- hexagonal MnIr3(0001) surface (P6_3/mmc): DFT (r2SCAN) (remark: on (0001), next to Ir and Mn) E_a(N2* dissociation, r2SCAN) 2.24 eV, r2SCAN N2(g) dissociative chemisorption barrier 1.51 eV, E_FS(N2 dissociation, adjacent fragments, r²SCAN) -0.83 eV, DFT-r2SCAN transition-state energy for bond cleavage in N2 1.510 eV